According to GGA-PBE, RuCoPtSi6 in Cmmm has a crystallographic density D_x of 6.560 g/cm3, a mean nearest-neighbour (NN) spacing of 2.392 Å, a lattice parameter along the a axis of 5.466 Å, a unit-cell parameter b of 17.66 Å and a length of lattice vector c of 5.492 Å.

According to r²SCAN, Li2BiVO6 in P4/m has a crystallographic density D_x of 5.527 g/cm3, a mean nearest-neighbour (NN) spacing of 1.989 Å, a lattice parameter along the a axis of 5.313 Å, a length of lattice vector c of 3.936 Å and a mean distance between the vanadium site and the 6 closest atoms of 1.893 Å.

At the GGA-PBE level, Ca2 Cr1 O6 Ti1 in P4/mmm shows a crystallographic density D_x of 4.082 g/cm3, a mean nearest-neighbour (NN) spacing of 2.061 Å, a lattice parameter along the a axis of 3.823 Å, a length of lattice vector c of 7.680 Å and a mean distance between the chromium site and the 6 closest atoms of 1.905 Å.

According to rev-vdW-DF2, Cl6 Cr1 V1 in R3 has a crystallographic density D_x of 3.009 g/cm3, a mean nearest-neighbour (NN) spacing of 2.346 Å, a lattice parameter along the a axis of 5.928 Å, a length of lattice vector c of 17.18 Å and a mean distance between the vanadium site and the 6 closest atoms of 2.368 Å.